DFT results

RbAg2BiCl6 (space group R3) | r2SCAN+rVV10 | mean atoms-in-molecules (AIM) basin volume for Rb: 28.3 Å^3 | mean atoms-in-molecules (AIM) basin volume for Ag: 19.8 Å^3 | mean atoms-in-molecules (AIM) basin volume for Bi: 21.3 Å^3 | mean atoms-in-molecules (AIM) basin volume for Cl: 31.0 Å^3